Simulation summary

Q: What does r²SCAN give for Ta at the symmetric [1-210] tilt grain boundary with (10-12) boundary plane in hcp Ru (solute at its minimum-energy site, area per solute 0.69 nm²)?
A: The closest Ta-Ru separation at the solute atom is 2.60 Å, the q<sub>Bader</sub> of the Ta solute is 1.40 e and the volume of the Voronoi polyhedron around the Ta solute is 15.2 Å3.

Q: What does r²SCAN give for Ta at the coincidence interface of Ru(0001) with Al-terminated α-Al2O3(0001) (most stable site, solute coverage 1 atom per 0.76 nm², 3:1 coincidence cell, 30° rotation, Al<sub>2</sub>O<sub>3</sub> strained -1.6% and -1.6%) (remark: an idealized interface, with no sites tried inside the Al2O3; a lower structure may exist; a lower, rearranged form isn't counted)?
A: The closest Ta-Ru separation at the solute atom is 2.63 Å, the q<sub>Bader</sub> of the Ta solute is 1.46 e and the volume of the Voronoi polyhedron around the Ta solute is 14.0 Å3.

Task: estimate the r²SCAN result for substitutional Ta at the Al site of the Σ5 (310)[001] symmetric tilt grain boundary in CsCl-type RuAl (solute at its minimum-energy site, area per solute 0.84 nm²).
Answer: closest Ta-Ru separation at the solute atom 2.58 Å, closest Ta-Al separation at the solute atom 2.84 Å, q<sub>Bader</sub> of the Ta solute 1.42 e and volume of the Voronoi polyhedron around the Ta solute 13.9 Å3